{"formula": "Rh3GaAs2(0 3 1)", "sg": "#62", "xc": "DFT (r2SCAN)", "remark": "on (031), C next to Ga, H to Rh", "energy of CH4's fragments side by side in r2SCAN [eV]": 0.19}
{"formula": "Ba8SnO6(0 0 1)", "sg": "#139", "xc": "DFT (r2SCAN)", "remark": "on the Ba2O side of (001), C next to Ba, H to O", "energy of CH4's fragments side by side in r2SCAN [eV]": 0.50}
{"formula": "ScCo2B2(0 0 1)", "sg": "#139", "xc": "DFT (r2SCAN)", "remark": "on (001), nearest to B and Sc", "energy of CH4's fragments side by side in r2SCAN [eV]": -0.55}
{"formula": "palladium(II) selenide(1 0 1)", "sg": "#131", "xc": "DFT (r2SCAN)", "remark": "on (101), nearest to Pd", "energy of CH4's fragments side by side in r2SCAN [eV]": 0.62}